Computed values

At the HSE06 on r2SCAN geometries level, a Ga atom (bonded to 4 O; 3.27 Å from the defect) at an O vacancy holding one H (charge +1; as H on metal; the missing O was bonded to 1 In, 2 Ga and 1 Zn; nearest metals Ga at 1.7 Å, In at 2.5 Å, Ga at 2.6 Å, Zn at 2.7 Å and Ga at 3.4 Å) in amorphous InGaZnO4 of low density (5.53 g/cm³) (remark: such values missed their lab check; a learned potential made the glass) shows a ⁷¹Ga C_Q of -17.1 MHz.

According to DD-PBE0 on HSE06 geometries, a tin-for-silicon substitution in alpha-quartz SiO2 (P3_221) (charge -1, spin 1/2, about C1 symmetry, nucleus: Sn with 4 O at 1.98 to 2.07 Å, part of the defect and with the most spin) (remark: a lower, rearranged state exists) has a local spin population from Voronoi analysis of 0.461 electrons.